Computed values

r²SCAN run on beta-gallium sesquioxide, H–O complex (H_i–O_i), M_tot = 1 μ_B at q = +2, M_tot = 0 μ_B at q = +1 (remark: the pair isn't bound at some charges) finished: mass-weighted atomic displacement between the relaxed +2 and +1 charge states = 3.00 amu^½ Å, maximum ionic displacement between the +2 and +1 charge states = 0.32 angstrom
HISS run on sapphire (aluminum(III) oxide), O-site N (NO), M_tot = 1 μ_B at q = +4, M_tot = 0 μ_B at q = +3 (remark: it has rearranged away from the named sites; the same atoms are lower as another defect; an unsure charge correction) finished: mass-weighted atomic displacement between the relaxed +4 and +3 charge states = 1.93 amu^½ Å, maximum ionic displacement between the +4 and +3 charge states = 0.23 angstrom
DD-r2SCAN run on wurtzite aluminium nitride (P6_3mc), Al-site Pd (PdAl), M_tot = 3 μ_B at q = 0, M_tot = 2 μ_B at q = -1 finished: mass-weighted atomic displacement between the relaxed 0 and -1 charge states = 0.94 amu^½ Å, maximum ionic displacement between the 0 and -1 charge states = 0.13 angstrom
HSE run on wurtzite zinc monoxide, F–vacancy complex (FO–VZn), M_tot = 2 μ_B at q = +1, M_tot = 1 μ_B at q = 0 finished: mass-weighted atomic displacement between the relaxed +1 and 0 charge states = 2.56 amu^½ Å, maximum ionic displacement between the +1 and 0 charge states = 0.16 angstrom
r²SCAN run on baddeleyite (zirconium(IV) oxide), N interstitial defect (N_i), M_tot = 1 μ_B at q = +2, M_tot = 0 μ_B at q = +1 finished: mass-weighted atomic displacement between the relaxed +2 and +1 charge states = 2.92 amu^½ Å, maximum ionic displacement between the +2 and +1 charge states = 0.43 angstrom
r²SCAN run on 4H-SiC (P63mc), interstitial C next to interstitial H, net spin 1 μB at charge 0 and 0 μB at charge -1, in a metastable form at charge -1 finished: mass-weighted atomic displacement between the relaxed 0 and -1 charge states = 0.57 amu^½ Å, maximum ionic displacement between the 0 and -1 charge states = 0.05 angstrom
HSE run on monoclinic hafnium(IV) oxide, Si–W complex (SiHf–WHf), net magnetization 2 μB (q = 0), 1 μB (q = -1), metastable geometry for q = -1 finished: mass-weighted atomic displacement between the relaxed 0 and -1 charge states = 3.75 amu^½ Å, maximum ionic displacement between the 0 and -1 charge states = 0.19 angstrom
HISS run on hexagonal lanthanum sesquioxide, La-site Ti (TiLa), M_tot = 0 μ_B at q = -1, M_tot = 1 μ_B at q = -2 (remark: the spin is unsure; a lower electronic state was found) finished: mass-weighted atomic displacement between the relaxed -1 and -2 charge states = 2.84 amu^½ Å, maximum ionic displacement between the -1 and -2 charge states = 0.29 angstrom